Simulation summary

We ran RPBE ΔSCF on r²SCAN+rVV10 geometries on a surface Rh atom (bonded to 9 Rh, and to C and Ru of the adsorbate; 0.2 Å above the adsorbate-free surface's top heavy atom) beside intact adsorbed Ru(EtCp)2 on uncovered (111) face of rhodium (adsorption density 1.01 nm⁻²) (remark: its lab check passed, but had no case like this; partly dissociated, with a bond stretched by over 18%) and found that its EB(Rh 3d5/2) (EF = 0, calibrated to one experimental line) is 307.18 eV and its rhodium 3d5/2 core-electron binding energy shift (ΔCEBE) from the same level in the substrate is -0.04 eV.